DFT results

With HISS, we obtain for an O vacancy near the interface in HfO2/SiO2/Si(110) (1.9 Å into the amorphous SiO2 from interface 1, the upper (110) face of Si against SiO2, total charge 0, reaction: Si-Si + H2 → Si-H + H-Si) (remark: one path at one site in one model; not checked against measurements) a relative energy of the initial state (zero: separated neutral site and H2 gas molecule) of 0.43 eV, an E_TS relative to neutral site + H2(g) of 2.32 eV and a final-state energy relative to the isolated neutral site and gas-phase H2 of -0.11 eV.
With r2SCAN, we obtain for an O vacancy in the near-interface region of amorphous Al2O3 on (001)-oriented bixbyite In2O3 (0.0 Å into the amorphous Al2O3 from interface 2, total charge 0, reaction: the O vacancy + H2 → 2 H on its cations) (remark: one path at one site in one model; not checked against measurements) a relative energy of the initial state (zero: separated neutral site and H2 gas molecule) of 1.15 eV, an E_TS relative to neutral site + H2(g) of 1.45 eV and a final-state energy relative to the isolated neutral site and gas-phase H2 of 0.77 eV.